[DFT-r2SCAN] tetragonal Al₃FeMn₂ in P4/mmm (remark: doubtful: it includes the strain energy of another functional's geometry): formation energy = -0.22 eV per atom
[DFT-r2SCAN] orthorhombic MgTl₂FCl₃ in Immm: formation energy = -1.93 eV per atom
[DFT-r2SCAN] monoclinic Al₅AgNi₂ in P2: density of states N(E) averaged over approximately E_F ± 0.2 eV = 0.301 states/eV per atom
[LAK] hexagonal Tl₂SrP₂ in P6₃/mmc: cell volume per atom = 29.4 A^3/atom
[DFT-PBEsol] tetragonal NiFe₂Mn in P4/mmm (remark: doubtful): aggregate compressional wave velocity V_P = 6.525 km s⁻¹, polycrystalline shear wave velocity = 3.777 km s⁻¹, Debye temperature from elastic wave velocities = 570.0 K
[EAM (force field)] tetragonal Mo₃Co₄ in I4/mmm (remark: doubtful: it relaxed to a cell whose proportions differ from the given one's by over 8%): arithmetic mean of the Voigt and Reuss shear moduli = 66.76 GPa, Hill Young's modulus E_H = 176.7 GPa, elastic constant C11 = 229.8 GPa, elastic constant C12 = 145.0 GPa, elastic constant C13 = 140.3 GPa, elastic constant C33 = 195.8 GPa
[AM05] Ruddlesden–Popper NiK₂F₄ (remark: not the ground state): formation energy = -2.34 eV per atom
[DFT-HSE06] tetragonal IrSr₂O₄ in I4/mmm: computed electronic band gap = 0.00 eV [lab value: IrSr2O4 (I41/acd): optical gap = 0.3 eV (298 K, approximate value, optical conductivity)]
[DFT-PBEsol] tetragonal Rb₂SI₄ in I4/mmm (remark: doubtful): harmonic mean of the directional hole effective masses = 0.703 mₑ
[DFT-PBEsol] CsNa2NbSe4 in I-42m: cell volume per atom = 32.3 A^3/atom
[PET-OMat-S (machine-learned potential)] tetragonal In₂Fe₆N in P4/mmm: bulk modulus = 105 GPa
[WC] tetragonal AuV in P4/mmm: formation energy = 0.04 eV per atom
[MS-PBEl] rhombohedral Al₃B₄N₆As in R3m, +1.6% biaxial (0001) strain at constant perpendicular cell length: density of states N(E) averaged over approximately E_F ± 0.4 eV = 0.051 states/eV per atom, E_strained − E_unstrained = 6.556 meV atom⁻¹, half-trace of the in-plane stress tensor (compression negative) = 7.655 GPa
[DFT-PBEsol] MnFeCoPd in I-4m2 (remark: not the ground state): formation energy = 0.13 eV per atom
[rVV10] triclinic C₅₄H₅₈Sn₂ in P-1: bulk modulus = 10 GPa
[DFT-PBEsol] triclinic NbZnLaBaO₆ in P1 (remark: doubtful): harmonic mean of the directional hole effective masses = 0.920 mₑ